First-principles data

An O atom (bonded to 3 In and 1 Ga at 1.91 to 2.39 Å) in amorphous 2:3:1 indium-gallium-zinc oxide (quenched, defect-free, sample ID 5) was studied in r2SCAN (remark: such values missed their lab check; a learned potential made the glass; the sign means little, as η is near 1), where its quadrupole coupling C_Q of ¹⁷O equals 3.97 MHz and its field-gradient asymmetry η equals 0.99.